Simulation summary

We ran DFT (LDA) on trigonal magnesium tin selenide MgSnSe2 [P-3m1] (at the lattice parameters of MgGeSe2) (remark: doubtful: the gap is so narrow that the bands may be crossed or inverted) and found that its calculated band gap is 0.03 eV.